Calculated properties

According to DFT-r2SCAN, Hg2 Na2 Se1 Te1 (space group #12) has a nearest-neighbor distance averaged over Se atoms of 2.528 Å and a nearest-neighbor distance averaged over Te atoms of 2.677 Å.